DFT-r2SCAN predicts that interstitial zinc (Zn_i) diffusion in Ta2AlC in P63/mmc has a magnetic moment of Zn (at the transition state) of 0 μB, a relaxation volume (at the transition state) of 10.8 Å³, a shortest Zn-Al distance (at the transition state) of 2.27 Å and a shortest Zn-Ta distance (at the transition state) of 2.58 Å.